PBEsol+DMFT predicts that LiNaS₄V₂ (space group P-3m1) has a largest lasting moment of a d shell in the paramagnet of 0.030 μB and a largest instantaneous moment of a d shell of 1.821 μB.

PBEsol+DMFT gives C₂Ga₂NbZr₃ (space group P3m1) a largest lasting moment of a d shell in the paramagnet of 0.077 μB, a largest instantaneous moment of a d shell of 1.696 μB and a mass enhancement of the quasiparticles of 1.031.

PBEsol+DMFT predicts that S₃SeSn₂Te₂V (space group Cm) has a largest lasting moment of a d shell in the paramagnet of 1.316 μB, a largest instantaneous moment of a d shell of 2.109 μB and a mass enhancement of the quasiparticles of 2.257.

PBEsol+DMFT predicts that Al₃Cu₂Rh (space group P4/mmm) has a largest lasting moment of a d shell in the paramagnet of 0.062 μB, a largest instantaneous moment of a d shell of 1.078 μB and a mass enhancement of the quasiparticles of 1.046.

PBEsol+DMFT gives Cu₈Ga₄HfMn₂Ti (space group I4/mmm) a largest lasting moment of a d shell in the paramagnet of 3.570 μB and a largest instantaneous moment of a d shell of 3.701 μB.

PBEsol+DMFT gives infinite-layer CuO₂Sr (space group P4/mmm) a largest lasting moment of a d shell in the paramagnet of 0.167 μB, a largest instantaneous moment of a d shell of 0.752 μB and a mass enhancement of the quasiparticles of 1.615.

PBEsol+DMFT gives Pd8TeSe (space group C2) (+1% biaxial strain in the (001) plane) a largest lasting moment of a d shell in the paramagnet of 0.040 μB, a largest instantaneous moment of a d shell of 0.707 μB and a mass enhancement of the quasiparticles of 1.083.

PBEsol+DMFT predicts that Te₃Ti (space group P4/mmm) (biaxial ε∥ = -2%, (110) plane) has a largest lasting moment of a d shell in the paramagnet of 1.989 μB and a largest instantaneous moment of a d shell of 2.265 μB.